Task: estimate the DFT (r2SCAN) result for BaBe2Si2O7 (Pmn21).
Answer: shear modulus 70 GPa and Young's modulus (Y) 168 GPa

Q: What does DFT (r2SCAN) give for CuAgS (Cmcm)?
A: The shear modulus is 16 GPa and the Young's modulus (Y) is 45 GPa.

Q: What does DFT (r2SCAN) give for GaAcBaO$_{4}$ (I4mm)?
A: The shear modulus is 62 GPa and the Young's modulus (Y) is 162 GPa.

Q: What does DFT (r2SCAN) give for GaZrSb (I4/mmm)?
A: The shear modulus is 17 GPa and the Young's modulus (Y) is 48 GPa.

Task: estimate the DFT (r2SCAN) result for marcasite-type RuP$_{2}$.
Answer: shear modulus 153 GPa and Young's modulus (Y) 365 GPa

Task: estimate the DFT (r2SCAN) result for Li2PdO2 (Immm).
Answer: shear modulus 49 GPa and Young's modulus (Y) 126 GPa

Q: What does DFT (r2SCAN) give for HfLi$_{2}$O$_{3}$ (C2/c)?
A: The shear modulus is 69 GPa and the Young's modulus (Y) is 173 GPa.

Task: estimate the DFT (r2SCAN) result for Al$_{3}$BPN$_{3}$ (P3m1).
Answer: shear modulus 133 GPa and Young's modulus (Y) 325 GPa